Calculated properties

Calculations on a potassium dopant on a titanium site in C54 titanium disilicide (Fddd) (dopant: K, 6.25%) with DFT-HSE06 yield a DOS within ~0.4 eV of E<sub>F</sub> of 0.279 states/eV per atom.
Calculations on NiRuY<sub>2</sub> (P4/mmm) with r2SCAN+rVV10+SOC yield a DOS within ~0.4 eV of E<sub>F</sub> of 0.439 states/eV per atom.
Calculations on Pd<sub>2</sub>Sb (Cc) with DFT-PBEsol yield a DOS within ~0.4 eV of E<sub>F</sub> of 0.285 states/eV per atom.
With DFT-HSE06, we obtain for an arsenic substitutional on germanium (As<sub>Ge</sub>) (next to 3 In) in Ba<sub>3</sub>Ge<sub>4</sub>In<sub>2</sub> (C2/m) (1/12 substitution) a DOS within ~0.4 eV of E<sub>F</sub> of 0.198 states/eV per atom.
Calculations on Fe<sub>2</sub>NNiZn (P4/mmm) with DFT-HSE06 yield a DOS within ~0.4 eV of E<sub>F</sub> of 0.172 states/eV per atom, a spin polarization around the Fermi energy of -30.33 % and a maximum local spin moment of 2.740 μB.
Calculations on Sb substituting for Pb in Cs2PbCrCl6 (I4/m) (1 in 4) with DFT-HSE06 (remark: doubtful: the run may have ended in a false, metastable or unconverged electronic or spin state) yield a DOS within ~0.4 eV of E<sub>F</sub> of 0.110 states/eV per atom.
With HSEsol, we obtain for In substituting for Hf in HfSi2 (C2/c) (1 in 10) a DOS within ~0.4 eV of E<sub>F</sub> of 0.234 states/eV per atom.
Calculations on CrNiO<sub>4</sub>Zn (Imma) with DFT-PBEsol yield a DOS within ~0.4 eV of E<sub>F</sub> of 0.422 states/eV per atom, a spin polarization around the Fermi energy of 94.25 % and a maximum local spin moment of 2.176 μB.